formula, case, theory, remark, result
CH3NCH on a C54 TiSi2(131) surface terminated by both Si and Ti atoms (indexed with a < b < c), -, optB88-vdW//rev-vdW-DF2, the same calculation in rev-vdW-DF2 missed its lab check, "formation energy taking CH4(g), NH3(g) and H2(g) as reference states 1.19 eV"
Mo(NH2)F3 adsorbate on the mixed molybdenum/nitrogen termination of beta-Mo2N(001), -, r2SCAN+rVV10//rev-vdW-DF2, the same calculation in rev-vdW-DF2 missed its lab check; may include the slab's own magnetism, "formation energy relative to Mo(s), HF(g), NH3(g) and H2(g) -5.83 eV"
CHOH adsorbed on Ru(0001) precovered with 3.9 O per nm², 1.02 nm² cell, r2SCAN+rVV10//rev-vdW-DF2, the same calculation in rev-vdW-DF2 missed its lab check on clean surfaces, "formation energy taking CH4(g), H2O(g) and H2(g) as reference states 1.18 eV"
Ta(NH)F adsorbed on (10-11)-oriented ε-TaN terminated by nitrogen atoms, -, rev-vdW-DF2, this method missed its lab check, "formation energy relative to Ta(s), HF(g), NH3(g) and H2(g) -3.28 eV"
CF3C(O)CC(CF)O adsorbed on θ-CuAl2(001) with Al termination, -, RPBE//rev-vdW-DF2, "the same calculation in rev-vdW-DF2 missed its lab check; the surface itself rearranges; some starts fell apart, so it may be short-lived", "formation energy (gas-phase reference states: H2O, CH4, HF, H2) 9.94 eV"
interstitial N2 in amorphous In-Ga-O (In:Ga = 3:1), "at a void-edge site hosting molecular N2 at q = 0, neither N coordinated to a metal, EF = EC, N2 gas reference", HSE06 (relaxed in HSE06), a learned potential made the glass; not checked against measurements; without dispersion; one site in one model, "defect formation energy, q = 0 1.53 eV"
CH3CCHC(CH3)O adsorbed on Co/Si-terminated CoSi(100), -, r2SCAN+rVV10//rev-vdW-DF2, the same calculation in rev-vdW-DF2 missed its lab check; the slab's lower magnetic state isn't used, "formation energy taking CH4(g), H2O(g) and H2(g) as reference states 4.40 eV"
SiHF adsorbed on W(110), -, rev-vdW-DF2, this method missed its lab check, "formation energy taking HF(g), SiH4(g) and H2(g) as reference states -3.06 eV"
one extra H2O molecule (intact or dissociated into two OH groups) in a-InGaZnO4 (cooling rate 3 K/ps), "at a site beside a void where it rests at charge 0 as two hydroxyls, with O bonded to Zn at 1.94 Å, Zn at 2.10 Å, In at 2.24 Å, and O bonded to Zn at 2.13 Å, In at 2.23 Å, In at 2.26 Å, Fermi level at the conduction band minimum, against water vapour", DD-PBE0, "a learned potential made the glass; not checked against measurements, and a related check on crystals missed; without dispersion; one site in one model", "defect formation energy, q = 0 -0.78 eV"
CH3C(O)CHC(CH2)O adsorbed on the Mo (111) facet, -, RPBE//rev-vdW-DF2, the same calculation in rev-vdW-DF2 missed its lab check, "formation energy taking CH4(g), H2O(g) and H2(g) as reference states 4.96 eV"
Ir(CH2CHCH2)2(CH2CHCH) adsorbed on the Ir (211) facet, -, RPBE//rev-vdW-DF2, "the same calculation in rev-vdW-DF2 missed its lab check; some starts fell apart, so it may be short-lived", "formation energy, ΔE_form, using solid Ir, CH4 gas and H2 gas as references 8.91 eV"
adsorbed Co(CH2CHCH2)(CO)2 on Si-terminated CoSi2(111), -, optB88-vdW//rev-vdW-DF2, "the same calculation in rev-vdW-DF2 missed its lab check; some starts fell apart, so it may be short-lived", "formation energy relative to Co(s), CH4(g), H2O(g) and H2(g) 5.44 eV"
interstitial H near the interface of amorphous Al2O3 on β-Ga2O3(-201), "0.0 Å into the β-Ga2O3 from interface 2, bonded to 1 O at charge +1, bonded to 1 Ga at charge -1, Fermi level at the VBM of β-Ga2O3, against H2 molecules", HISS, "one site in one model; the H stays a proton, with its electrons on the stack's own atoms; not checked against measurements", formation energy (q = 0) 1.64 eV
H interstitial near the amorphous HfO2/amorphous InGa3Zn2O8 interface, "d = 1.9 Å from interface 2 into a-InGa3Zn2O8, bonding: 1 O (q = +1), 1 In (q = -1), EF = VBM of a-InGa3Zn2O8, reference: molecular H2", HISS, one site in one model; not checked against measurements, formation energy (q = -1) 4.58 eV
P2 adsorbed on Al/Co-terminated CoAl(110), -, r2SCAN+rVV10//rev-vdW-DF2, the same calculation in rev-vdW-DF2 missed its lab check; the slab's lower magnetic state isn't used, ΔEf [PH3(g)/H2(g) reference] -2.59 eV
adsorbed RuH2(PF3)2 on Al-terminated RuAl(100), -, optB88-vdW//rev-vdW-DF2, "the same calculation in rev-vdW-DF2 missed its lab check; some starts fell apart, so it may be short-lived", "formation energy relative to Ru(s), HF(g), PH3(g) and H2(g) -7.18 eV"
"interfacial Si vacancy (V_Si) at SiO2/Si(001), model 3", "3.3 Å inside the Si as measured from interface 2, site with 4 bonds to Si, EF = 0 (VBM of Si), relative to elemental Si", HSE06, one site in one model; the defect moves or rebonds away from this site; not checked against measurements, formation energy (q = +2) 2.68 eV
SiFI adsorbed on Si-terminated ZrSi2(021) (axes c < a < b), -, r2SCAN+rVV10//rev-vdW-DF2, the same calculation in rev-vdW-DF2 missed its lab check, "formation energy (gas-phase reference states: HF, SiH4, HI, H2) -3.05 eV"
SiOCH3 adsorbed on the Si-terminated HfSi(210) surface (b < c < a), -, optB88-vdW//rev-vdW-DF2, the same calculation in rev-vdW-DF2 missed its lab check, "formation energy (gas-phase reference states: CH4, H2O, SiH4, H2) -0.24 eV"
CNH2 adsorbed on Ni/Si-terminated NiSi(111), -, optB88-vdW//rev-vdW-DF2, the same calculation in rev-vdW-DF2 missed its lab check, "formation energy taking CH4(g), NH3(g) and H2(g) as reference states 1.38 eV"
"F_i defect in amorphous In-Ga-Zn oxide, cation ratio In:Ga:Zn = 4:2:3", "fluoride site at q = -1, bond lengths F–Zn 2.03 Å, F–In 2.16 and 2.30 Å, Fermi level at the CBM, relative to ½F2", HSE06 (relaxed in HSE06), a learned potential made the glass; not checked against measurements; one site in one model, "defect formation energy, q = -1 -3.75 eV"
interstitial H near the interface of SiO2 on 4H-SiC(1-100), "0.9 Å into the amorphous SiO2 from interface 1, bonded to 1 O at charge +1, bonded to 1 O at charge -1, Fermi level at the VBM of 4H-SiC, against H2 molecules", HSE06, one site in one model; not checked against measurements, formation energy (q = +1) -1.29 eV
CNH2 adsorbate on Ni-terminated δ-Ni2Si(100) (lattice axes b < a < c), -, r2SCAN+rVV10//rev-vdW-DF2, the same calculation in rev-vdW-DF2 missed its lab check, "formation energy taking CH4(g), NH3(g) and H2(g) as reference states 1.75 eV"
interstitial O in amorphous Ga2O3, "at a site where it rests at charge 0 as a peroxide ion, with O bonded to Ga at 1.88 Å, Ga at 2.15 Å, and O bonded to Ga at 1.98 Å, Ga at 2.08 Å, Fermi level at the conduction band minimum, against ½O2", HISS, "a learned potential made the glass; not checked against measurements, and a related check on crystals missed; a single hole may be bound too weakly; one site in one model", "defect formation energy, q = -1 -0.97 eV"
oxygen vacancy (V_O) close to the interface between amorphous HfO2 and amorphous InGaZn4O7, "2.9 Å from interface 2 in a-InGaZn4O7, coordinated by 1 Ga and 3 Zn, EF at the a-InGaZn4O7 VBM, chemical potential referenced to O2 molecules", r2SCAN, one site in one model; a lower structure may be missing; not checked against measurements, formation energy (q = +2) -0.24 eV
RhCl adsorbed on Rh(111), -, RPBE//rev-vdW-DF2, the same calculation in rev-vdW-DF2 missed its lab check, "formation energy, ΔE_form, using solid Rh, HCl gas and H2 gas as references 0.54 eV"
adsorbed NH2 on Hf/N-terminated HfN(100), -, optB88-vdW//rev-vdW-DF2, the same calculation in rev-vdW-DF2 missed its lab check; the program warned about an electronic state, ΔEf [NH3(g)/H2(g) reference] -1.25 eV
Cl on O's site in amorphous In-Ga-Zn oxide (In:Ga:Zn = 2:3:1), "at an O site originally bonded to Ga at 1.87 Å, Ga at 2.04 Å, In at 2.26 Å, In at 2.41 Å, Fermi level at the conduction band minimum, against ½Cl2 and ½O2", r2SCAN, a learned potential made the glass; not checked against measurements; one site in one model; may include the glass's own relaxation, "defect formation energy, q = +1 1.84 eV"
N on O's site in amorphous In-Ga oxide (In:Ga = 1:5), "at an O site originally bonded to Ga at 1.85 Å, Ga at 1.90 Å, Ga at 1.91 Å, Fermi level at the conduction band minimum, against ½N2 and ½O2", r2SCAN, "a learned potential made the glass; not checked against measurements, and a related check on crystals missed; one site in one model", "defect formation energy, q = +1 5.59 eV; defect formation energy, q = -1 2.87 eV"
one added water molecule (whole or as two hydroxyls) in amorphous Ga-Zn oxide (Ga:Zn = 1:5), "at a site beside a void where it rests at charge 0 as two hydroxyls, with O bonded to Zn at 2.02 Å, Zn at 2.03 Å, Zn at 2.22 Å, and O bonded to Zn at 1.99 Å, Zn at 2.03 Å, Zn at 2.08 Å, Fermi level at the conduction band minimum, against water vapour", HSE06, "a learned potential made the glass; not checked against measurements, and a related check on crystals missed; without dispersion; one site in one model; includes a lasting rearrangement of the glass", "defect formation energy, q = 0 -1.37 eV"
Ti(HI)NI adsorbed on N/Ti-terminated TiN(100), -, RPBE//rev-vdW-DF2, the same calculation in rev-vdW-DF2 missed its lab check, "formation energy relative to Ti(s), HI(g), NH3(g) and H2(g) -1.33 eV"
"O_i defect in amorphous In-Ga-Zn oxide, cation ratio In:Ga:Zn = 1:3:6", "mean over sites, EF = E_CBM, vs. ½O2", HSE06 (relaxed in HSE06), "a learned potential made the glass; not checked against measurements, and a related check on crystals missed", "defect formation energy, q = 0 0.94 eV; defect formation energy, q = -1 0.18 eV; defect formation energy, q = -2 -1.46 eV"